First-principles data

* MnPdTe2 (P-3m1), (11-20) surface, 6.2 Å film: PW91 mean density of states in a window of roughly ±0.2 eV centred on EF 0.519 states/eV per atom, spin polarization P close to the Fermi level 26.26 %, max. atomic spin moment ms 3.852 μB
* Rh, film, in (111) orientation,, about 11 Å thick: r²SCAN mean density of states in a window of roughly ±0.2 eV centred on EF 1.474 states/eV per atom
* rhombohedral Nb2WMo2 (R-3m, No. 166): optB86b-vdW mean density of states in a window of roughly ±0.2 eV centred on EF 0.529 states/eV per atom
* rhombohedral NbSTe (R3m, No. 160), two-dimensional (2D) nanosheet, 1 layer: rev-vdW-DF2 mean density of states in a window of roughly ±0.2 eV centred on EF 1.168 states/eV per atom
* CeTe, (001) film, about 12 Å thick, with P for the outermost Te: PBEsol mean density of states in a window of roughly ±0.2 eV centred on EF 3.632 states/eV per atom, spin polarization P close to the Fermi level 84.76 %, max. atomic spin moment ms 0.968 μB
* rhombohedral In4Te3(10-11) (R-3m, No. 166), 3.7 Å film: LDA (remark: doubtful) mean density of states in a window of roughly ±0.2 eV centred on EF 0.459 states/eV per atom
* trigonal Au3Mg2(0001) (P-3m1, No. 164), 5.6 Å film: PBE+D3(BJ) (remark: doubtful) mean density of states in a window of roughly ±0.2 eV centred on EF 0.353 states/eV per atom
* orthorhombic Ni3Sn(1 0 0) (Pmmn, No. 59), 6.4 Å film: PBE (remark: doubtful) mean density of states in a window of roughly ±0.2 eV centred on EF 1.222 states/eV per atom
* orthorhombic W3Re(0 1 0) (Immm, No. 71), 6.6 Å film: PBEsol mean density of states in a window of roughly ±0.2 eV centred on EF 0.801 states/eV per atom
* rhombohedral Mn2SeTe(11-20) (R3m, No. 160), 8.5 Å film: PBEsol (remark: not the ground state) mean density of states in a window of roughly ±0.2 eV centred on EF 0.489 states/eV per atom, spin polarization P close to the Fermi level -23.28 %, max. atomic spin moment ms 4.187 μB
* TaC, film, in (110) orientation,, about 8 Å thick, with Nb for the outermost Ta: PBEsol mean density of states in a window of roughly ±0.2 eV centred on EF 0.493 states/eV per atom
* CuInAl (F-43m), (110) surface, 10.8 Å film: LDA (remark: doubtful) mean density of states in a window of roughly ±0.2 eV centred on EF 0.339 states/eV per atom
* L12 FePd3(1 1 1) (Pm-3m, No. 221), 6.7 Å film: PBE mean density of states in a window of roughly ±0.2 eV centred on EF 0.974 states/eV per atom, spin polarization P close to the Fermi level -51.54 %, max. atomic spin moment ms 3.325 μB
* TiHf2NbC4 (C2/m), (010) surface, 7.9 Å film: PBE mean density of states in a window of roughly ±0.2 eV centred on EF 0.325 states/eV per atom
* rhombohedral NbSi3C4(11-20) (R3m, No. 160), 7.8 Å film: PBEsol mean density of states in a window of roughly ±0.2 eV centred on EF 0.208 states/eV per atom
* orthorhombic ZrTiSi2(0 1 0) (Pmc2_1, No. 26), 15.5 Å film: PBE mean density of states in a window of roughly ±0.2 eV centred on EF 0.647 states/eV per atom
* rhombohedral NbBSi2(11-20) (R3m, No. 160), 4.7 Å film: PBE mean density of states in a window of roughly ±0.2 eV centred on EF 0.481 states/eV per atom
* CaF2-type CoSi2(1 1 1), 6.1 Å film: vdW-DF-cx mean density of states in a window of roughly ±0.2 eV centred on EF 0.546 states/eV per atom
* PaSO (F-43m), (110) surface, 4.2 Å film: r²SCAN mean density of states in a window of roughly ±0.2 eV centred on EF 1.704 states/eV per atom
* orthorhombic PtGe2(1 1 0) (Pnnm, No. 58), 12.7 Å film: PBEsol mean density of states in a window of roughly ±0.2 eV centred on EF 0.350 states/eV per atom
* trigonal Nb2N3(10-10) (P-3m1, No. 164), 10.4 Å film: LDA mean density of states in a window of roughly ±0.2 eV centred on EF 0.296 states/eV per atom
* NiAuSn2 (P-3m1), (10-10) surface, 10.9 Å film: r²SCAN mean density of states in a window of roughly ±0.2 eV centred on EF 0.573 states/eV per atom
* orthorhombic VTiSi2(0 1 0) (Cmmm, No. 65), 8.4 Å film: LDA (remark: doubtful: the k-mesh, or the interpolation on it, may be too coarse) mean density of states in a window of roughly ±0.2 eV centred on EF 0.804 states/eV per atom
* tetragonal NbWCr2N2(1 0 0) (P4/nmm, No. 129), 6.0 Å film: PBE (remark: doubtful) mean density of states in a window of roughly ±0.2 eV centred on EF 0.658 states/eV per atom
* Al, film, in (110) orientation,, about 7 Å thick, with Fe for the outermost Al: PBEsol mean density of states in a window of roughly ±0.2 eV centred on EF 0.953 states/eV per atom, spin polarization P close to the Fermi level -43.85 %, max. atomic spin moment ms 1.221 μB
* rhombohedral ZnGePAs (R3m, No. 160): LDA mean density of states in a window of roughly ±0.2 eV centred on EF 0.086 states/eV per atom
* orthorhombic Rh2Sn(0 1 0) (Pnma, No. 62), 4.2 Å film: PBEsol mean density of states in a window of roughly ±0.2 eV centred on EF 1.071 states/eV per atom
* trigonal AuCu3Sn4(10-10) (P-3m1, No. 164), 3.6 Å film: PBE (remark: doubtful) mean density of states in a window of roughly ±0.2 eV centred on EF 0.446 states/eV per atom
* WMo (Cmme), (010) surface, 6.7 Å film: PBEsol mean density of states in a window of roughly ±0.2 eV centred on EF 0.833 states/eV per atom
* trigonal TiSSe (P3m1, No. 156), two-dimensional (2D) nanosheet, 4 layers: vdW-DF2 mean density of states in a window of roughly ±0.2 eV centred on EF 0.220 states/eV per atom
* TiMoN2, (10-10) film, about 7 Å thick, with As for the outermost N: r²SCAN mean density of states in a window of roughly ±0.2 eV centred on EF 0.601 states/eV per atom
* orthorhombic WVO4(1 0 0) (Cmmm, No. 65), 6.6 Å film: PBE mean density of states in a window of roughly ±0.2 eV centred on EF 0.295 states/eV per atom, spin polarization P close to the Fermi level 48.22 %, max. atomic spin moment ms 1.004 μB